At the r2SCAN+U level, VCrLi4O6 in C2, no. 5 shows a density of 3.81 g/cm³ and an energy above competing phases of 91 meV/atom.
According to r2SCAN, HfSc2N3 in Immm, no. 71 has a formation energy of -2.17 eV/atom.
At the r2SCAN level, In2Ti4B2C in R-3m, no. 166 shows a shear modulus of 117 GPa and a Young's modulus of 278 GPa.
At the linear response in r2SCAN level, Be4ZnSiC4 in P-4m2 shows an electron-phonon coupling λ of 0.75.
According to r2SCAN, Sc3Cu2AgS6 in P31m, no. 157 has a net magnetic moment of 0.00 μB/atom.
At the anisotropic Eliashberg theory in PBEsol level, ScTe (scandium monotelluride) in P4/nmm, no. 129 shows a superconducting temperature by anisotropic Eliashberg theory of 0.4 K.
At the r2SCANh level, Ta3IrO9 in P6322, no. 182 shows a theoretical least direct gap of 3.18 eV, a theoretical band gap with spin-orbit coupling of 2.81 eV, a density of 9.76 g/cm³ and an energy above competing phases of 54 meV/atom.
According to r2SCAN, the (0001) surface of Sc2Ti3Sn3 in P63/mcm has a work function of 3.07 eV.
At the HSE06 level, Fe2MoSi5 in P-4n2, no. 118 shows a theoretical band gap of 0.77 eV.
At the HSE06 level, TiP2O7 in Pba2 shows a theoretical least direct gap of 5.39 eV.
At the PET-OMat, anharmonic (SCPH), on a structure that the potential relaxed and DFT didn't level, Zn3AcAs3 in P63/mmc, no. 194 (temperature: 600) shows a lowest static frequency in the superlattice at 600 K by SCPH in a learned potential of -9 cm⁻¹, a static frequency of the softest mode that doubles the cell at 600 K by SCPH in a learned potential of 43 cm⁻¹, a static frequency of the lowest optical mode at Γ at 600 K by SCPH in a learned potential of -9 cm⁻¹, a static frequency of the lowest optical mode at Γ, if it's polar, at 600 K by SCPH in a learned potential of -9 cm⁻¹, an anharmonicity σ, with zero-point motion, at 600 K by SCPH in a learned potential of 0.41 and a volume at 600 K by SCPH in a learned potential of 24.59 Å³ per atom.
At the r2SCAN level, Mg2Mo3O8 in P63mc (temperature: 300) shows a lattice thermal conductivity in its best direction at 300 K by the Boltzmann equation in r2SCAN of 22.47 W/(m K), a mean lattice thermal conductivity with one isotope of each element at 300 K by the Boltzmann equation in r2SCAN of 19.98 W/(m K), a share of the heat-carrying phonons' scattering that is by four-phonon collisions at 300 K by the Boltzmann equation in r2SCAN of 1.8 %, a free path beyond which half of the heat is carried at 300 K by the Boltzmann equation in r2SCAN of 77.5 nm, a lattice thermal conductivity along a at 300 K by the Boltzmann equation in r2SCAN of 22.47 W/(m K) and a lattice thermal conductivity along b at 300 K by the Boltzmann equation in r2SCAN of 22.47 W/(m K).
According to strained cells' stresses (r2SCAN), Ag2CdGeTe4 in Pc has a longitudinal modulus, as AMSET was given it of 61 GPa.
At the r2SCAN level, Sr4GeSiB4O14 in P1 (remark: without LO-TO splitting) shows a highest zone-center phonon frequency of 1412 cm-1.
According to r2SCAN, the (310) surface of KTaO3 in Pm-3m has a surface energy of 1.11 J/m2.
According to r2SCAN, Ni10Si3O16 in R-3m has a formation energy of -1.74 eV/atom.
At the r2SCAN level, W2HfN4 in Pmc21, no. 26 shows a bulk modulus of 285 GPa.
According to HSE06+D3, zinc blende GeSi has an electronic permittivity of 12.07, a lowest optical vibration at Γ of 436 cm⁻¹ and a highest vibration at Γ, with the longitudinal shift of 436 cm⁻¹.
According to r2SCAN, a (20-1)-oriented Ni28Nb4Ta5 surface in C2/m, no. 12 (ISPIN = 1) has a work function of 4.17 eV.
At the r2SCAN+rVV10 level, Ga2BiGe4SbTe12 in P1, no. 1 shows a formation energy of -0.16 eV/atom.
According to rev-vdW-DF2, Ti2Te3 in P63/mmc, no. 194 has a net magnetic moment of 0.00 μB/atom.
According to r2SCAN+rVV10, BiTa3 in P4/nmm, no. 129 has a net magnetic moment of 0.00 μB/atom.
At the r2SCAN level, Sr7BaSi4O16 in P1, no. 1 shows a bulk modulus of 89 GPa.
At the r2SCAN level, the (10-10) surface of IrO3 in P6322 shows a work function of 7.09 eV.